Simulation summary

* Y3Sc2GaN6 in Cmmm: HSE ΔEf -1.52 eV/atom
* NaLiTa2S4 in P-3m1: GGA-PBEsol ΔEf -1.32 eV/atom